{"compound": "4H-SiC", "system": "substitutional Sb on the C site, 4H, hex. C site, net charge +1, 1E+20 defects/cc, excl. free-carrier scattering, orientation avg.", "method": "PBEsol (partly with r2SCAN force constants) + T-matrix and Boltzmann transport", "remark": "the same calculation in r2SCAN missed its lab check on dopants that give free carriers; the defect's scattering is probably a little low; from a small supercell, whose images affect the defect strongly", "κph at T = 200 K [W m-1 K-1]": 199, "κph at T = 400 K [W m-1 K-1]": 108, "κph at T = 600 K [W m-1 K-1]": 77.5}